crystal	symmetry	case	method	remark	result
parallel-stacked bilayer GaSe in the AbbA BccB configuration	-	under a vertical pressure of 1 GPa, sites lettered from the bottom, anions in capitals	rev-vdW-DF2 with spin-orbit coupling	not checked against measurements	avg. ESP at upper-layer atoms minus avg. ESP at lower-layer atoms -34.6 mV
interstitial-type Ga defect near the boundary of non-crystalline HfO2 on non-crystalline In3GaZn2O8	-	7.0 Å into the amorphous In3GaZn2O8 from interface 2, bonded to 4 O at charge +3	HISS	one site in one model; shallow levels aren't counted	thermodynamically stable charge state for all Fermi levels in the gap of amorphous In3GaZn2O8 3 e
cubic Y2O3	-	Co in an interstitial position (Co_{i}), with the pure elements as reservoirs	r2SCAN with HSE06 band edges	a lower state may be missing; not checked against measurements	formation energy with the Fermi level at midgap 2.18 eV; most stable charge state with the Fermi level at midgap 1 e
amorphous In-Zn-O with In:Zn = 1:2	-	In atom (bonded to 6 O at 2.08 to 2.59 Å), defect-free, quenched sample 4	HSE06 on r2SCAN geometries	such values missed their lab check, which had only other elements; a learned potential made the glass	QCC C_Q for In-115 -310 MHz
zinc-blende GaSb	F-43m, no. 216	vacancy–Si complex (Vac_{Sb}–Si_{Sb}), charge 0	DFT (r2SCAN)	-	q_Bader(Ga) for one atom 4.4 Å from the defect center 0.27 e; q_Bader(Sb) for one atom 4.8 Å from the defect center -0.32 e; q_Bader(Sb) for one atom 4.9 Å from the defect center -0.32 e; q_Bader(Sb) for one atom 5.5 Å from the defect center -0.29 e; q_Bader(Sb) for one atom 5.6 Å from the defect center -0.31 e; mean Bader charge per atom for 2 Sb atoms lying 5.7 Å from the defect center -0.32 e
beta-Ga2O3	-	Ti–Be complex (Ti_{Ga}–Be_{Ga}), charge 0, at a 4-fold site of Ga and a 6-fold site of Ga, C1 symmetry, local vibrational mode: the only one	DFT (r2SCAN)	its lab check passed, but had no case like this; may lie within the host's longitudinal optical band	harmonic vibrational frequency 819 cm⁻¹
zinc-blende BP	F-43m	interstitial Mn	r2SCAN with HSE06 band edges	a lower state may be missing; a further charge may be stable	lower end of the stable charge-state range -1 e
amorphous Ga-Zn-O with Ga:Zn = 1:1	-	Zn atom (bonded to 4 O at 1.91 to 1.98 Å), defect-free, quenched sample 8	HSE06 on r2SCAN geometries	such values missed their lab check; a learned potential made the glass	C_Q (e²qQ/h) of ⁶⁷Zn 12.1 MHz
PtAl2	Fm-3m, no. 225	fluorite-type structure, in tension along [221], other stresses relaxed	DFT (r2SCAN)	past the first instability in r2SCAN	transverse strain along [1-10] at 25% tensile strain -1.6 %; transverse strain along [1-10] at 27.5% tensile strain -2.4 %; transverse strain along [1-10] at 30% tensile strain -3.1 %; transverse strain along [1-10] at 32.5% tensile strain -4.1 %
reaction Ir(EtCp)(cod)* → Ir(cyclo[C(CHCH3)CHCHCHCH])(cod)* + H* on Ir(211) precovered with 7.7 O per nm²	-	1.82 nm² cell, cod: 1,5-cyclooctadiene	harmonic transition-state theory on r2SCAN+rVV10//rev-vdW-DF2	the same calculation in rev-vdW-DF2 missed its lab check on clean surfaces' barriers; may be too fast, as any rise to the separated fragments isn't counted	log10 of the forward rate coefficient in s⁻¹ at 200 °C -0.1; log10 of the forward rate coefficient in s⁻¹ at 300 °C 2.2; log10 of the forward rate coefficient in s⁻¹ at 400 °C 3.8
e + MnBr(CO)3 → CO + MnBr(CO)2+ + 2e (dissociative ionization, gas phase)	-	-	CCSD(T)//ωB97X-D3(BJ)	not checked against measurements; a large triples correction	thermochemical threshold at 0 K 8.01 eV
the reaction Ru(tmm)(CO)3* → Ru(tmm)(CO)2* + CO* on Al-terminated RuAl(100) precovered with 6.2 CH3 per nm²	-	1.61 nm² cell, tmm: trimethylenemethane	rev-vdW-DF2	this method missed its lab check on clean surfaces' barriers; DFT didn't follow the whole path	barrier height from the adsorbed reactant to the transition state 1.42 eV; transition-state energy relative to the gas-phase reactant 0.80 eV; change in transition-state energy from the clean surface, with both energies relative to the gas 1.97 eV
bare Ru(0001)	-	band of the skeletal bend at N bonded to two C, Ru and Ta (mixed with the Ta-N stretch of N bonded to two C, Ru and Ta; rock of CH3 bonded to N; the higher in wavenumber of 2 such; 2 modes per cell) at the reacting site after the step Ta(NMe2)5 → Ta(NMe2)4* + NMe2*, 1.0 nm² cell	r2SCAN+rVV10	such values missed their lab check in r2SCAN+rVV10; the product may have lower forms	lowest harmonic normal-mode frequency within the band 542 cm⁻¹; highest harmonic frequency in the band 553 cm⁻¹
OH-terminated α-cristobalite SiO2(101) (4.9 single silanols/nm²)	-	etch step (*O)3SiF + HF(g) + HF(g) → (*O)2SiF2 + *OH + HF(g) (HF breaking the Si-O back bond, with a second HF as the proton's relay), 1.63 nm² cell	transition-state theory on rev-vdW-DF2//r2SCAN+rVV10	r2SCAN+rVV10 missed its lab check on barriers	log10 k_ads→TS (s⁻¹) at 25 °C, adsorbed state as reactant -11.3; log10 k_ads→TS (s⁻¹) at 250 °C, adsorbed state as reactant -1.3; log10 k_ads→TS (s⁻¹) at 600 °C, adsorbed state as reactant 3.9
monoclinic HfO2	-	Hf-site vanadium, charge +2, spin 1/2, about C1 symmetry, nucleus: O with 1 V at 1.73 Å and 2 Hf at 2.25 to 2.44 Å, 2.58 Å from the atom with the most spin	hybrid DFT (HSE06)	a lower, rearranged state exists	integrated p spin density inside the atomic PAW sphere 0.025 electrons
Ni(acac)2 adsorbed on Al/Ni-terminated NiAl(110) precovered with 4.9 C2H5 per nm²	-	1.64 nm² cell, acac: acetylacetonate	optB88-vdW//rev-vdW-DF2	the same calculation in rev-vdW-DF2 missed its lab check on clean surfaces; it binds differently on the clean surface	coverage-induced change in adsorption energy from the clean surface (positive if weaker) 0.98 eV
H adatom on Rh(211) precovered with 5.6 C atoms per nm²	-	1.07 nm² cell	rev-vdW-DF2	this method missed its lab check on clean surfaces; the layer rearranges into a lower form than its reference	formation energy relative to H2(g) -0.53 eV; coverage-induced change in adsorption energy from the clean surface (positive if weaker) 0.03 eV
β-ZrF4(-111)	-	reaction ZrH2* + F* + H2(g) → ZrH3* + HF(g) at a top Zr atom (originally bonded to 6 F), 1.80 nm² cell	rev-vdW-DF2//r2SCAN+rVV10	not checked against measurements	reaction energy of the ligand's uptake 1.93 eV
PH3 adspecies on the Al termination of Ni2Al3(10-11)	-	-	rev-vdW-DF2	-	nearest-neighbour P_ads–Al_surf distance 2.49 Å; longest phosphorus-hydrogen bond length in the adsorbate 1.43 Å
reactant complex of the gas-phase reaction Hf(CH3)2Cp2 + HOSiH2OSiH2OH → Hf(OSiH2OSiH2OH)(CH3)Cp2 + CH4	-	singlet; path: direct proton transfer from the second OH; second reactant: a molecular model of a pair of neighbouring silanols; surface modeled: silica	PW6B95-D3(BJ)//ωB97X-D3(BJ)	not checked against measurements	298 K enthalpy referenced to the isolated reactants -32.8 kJ mol⁻¹
C on Ga's site with added H near the interface of Al2O3 on GaN(0001)	-	3.3 Å into the GaN from interface 1, the Ga face, (0001), of GaN against Al2O3	hybrid DFT (HSE06)	one site in one model; not checked against measurements	binding energy with respect to atomic H (positive = exothermic binding), q = 0 → 0 3.61 eV; hydrogen binding energy referenced to the isolated atom in the n-type limit (Fermi energy at the CBM of GaN, positive if favorable) 3.47 eV
wurtzite AlN	-	N-site As (As_{N}), net spin 1 μB at charge +1 and 0 μB at charge 0	DD-r2SCAN	such values missed their lab check	full width at half maximum of the emission band at 0 K for electron capture at charge +1 0.55 eV; luminescence band width at 0 K for capture of a hole by the defect with charge 0 0.49 eV
Σ = 3 [1-10] symmetric tilt boundary on (111) in face-centered cubic Ag	-	pulled along its normal at 0 K with the lateral lattice held, 12-site bicrystal 2.9 Å across at its narrowest with boundaries 14 Å apart, 450 eV cutoff, strain counted from the clean bicrystal's length	DFT (r2SCAN)	-	Ag–Ag separation of the most stretched neighbour pair at the critical strain (peak stress) 3.30 Å; radius of the largest void at peak stress, measured to the nearest nucleus 2.2 Å; max. lateral slip, neighbouring atoms, at peak stress 0.0 Å
gas-phase reaction of Sn(N(CH3)2)4 with CH3OH to form Sn(N(CH3)2)3(CH3O) and HN(CH3)2	-	-	PBE0-D3(BJ)//ωB97X-D3(BJ)	the same calculation in ωB97M-V missed its lab check on activation energies	enthalpy barrier at 298 K with respect to the free reactants on the singlet potential energy surface -13.6 kJ mol⁻¹